{"compound": "LiBaGaSb2", "space_group": "I-4m2", "method": "r²SCAN+rVV10", "mean electron mass [m_e]": 0.07}
{"compound": "Ba2BiMnO6", "space_group": "Fm-3m, cubic", "method": "r²SCAN+U", "plasma frequency [eV]": 2.14, "rms Fermi velocity [×10⁵ m/s]": 5.39, "resistivity times mean free path [×10⁻¹⁶ Ω m²]": 59.3}
{"compound": "Y2Au3Zn2", "space_group": "Cmcm, orthorhombic", "method": "r²SCAN", "colour CIELAB (L*)": 83, "colour CIELAB (a*)": 4, "colour CIELAB (b*)": 9, "colour CIELAB (C*)": 9}
{"compound": "YZrAs2", "space_group": "P4/mmm", "method": "r²SCAN", "field gradient Vzz (Y) [×10²¹ V/m²]": 0.46, "field gradient's asymmetry (Y)": 0.00, "field gradient Vzz (Zr) [×10²¹ V/m²]": -1.47, "field gradient's asymmetry (Zr)": 0.00, "quadrupole coupling size (Zr) [MHz]": 6.26, "highest NQR line (Zr) [MHz]": 1.88}